First-principles data

At the rev-vdW-DF2//r2SCAN+rVV10 level, the reaction La* + 3 F* + 3 SiH4(g) → La vacancy + LaH3(g) + 3 SiH3F(g) at a top La atom (originally bonded to 9 F) on LaF3(0001) (1.33 nm² cell) (remark: r2SCAN+rVV10 missed its lab check on which materials etch) shows an overall reaction energy per atom removed of 9.68 eV.